| crystal | space group | functional | remark | V/N [Å^3/atom] |
|---|---|---|---|---|
| XeCl₂ | I4/mmm | SevenNet-0+D3(BJ) (machine-learned potential) | doubtful: it relaxed to a cell whose proportions differ from the given one's by over 8% | 42.0 |